Computed values

Pd3B [Pnma], (001) surface, 12.1 Å film
functional: PBEsol
average nearest-neighbor distance: 2.106 Å
separation of the film's two opposite outermost atomic planes: 10.37 Å
closest atom–atom distance: 2.018 Å

CaPd2P2(100) surface [I4/mmm, No. 139], thickness t = 4.1 Å
functional: PBE
remark: doubtful
DOS near E_F (about ±0.2 eV): 0.226 states/eV per atom

rock-salt CeS(110) surface, thickness t = 4.0 Å
functional: PBE
E_surf: 1.21 J/m^2

SrPtGe3 [I4mm], (100) surface, 4.5 Å film
functional: r2SCAN
remark: doubtful: it includes the strain energy of another functional's geometry
E_surf: 0.79 J/m^2